r2SCAN meta-GGA predicts that Si substituting for P (site 1 of 3) in In7N3P3As (Cm) (1 in 6) has a DOS near EF (about ±0.4 eV) of 0.090 states/eV per atom. HSE06 hybrid DFT predicts that Pb4Bi2IBr (P2/m) has a DOS near EF (about ±0.4 eV) of 0.043 states/eV per atom. r²SCAN+D3(BJ) gives Hf2S8TaZr (C2/m, no. 12) a DOS near EF (about ±0.4 eV) of 0.305 states/eV per atom. HSE06 hybrid DFT predicts that a neutral zinc-on-gallium antisite defect in Ga3ZnZr2 (R-3m, no. 166) (24-atom cell) has a DOS near EF (about ±0.4 eV) of 0.404 states/eV per atom.